First-principles data

r2SCAN+rVV10 gives I6K2Np (R-3) an atomic volume of 43.6 Å³ per atom.

DFT (r2SCAN) predicts that C2MnY2 (Pnma) has an atomic volume of 15.6 Å³ per atom.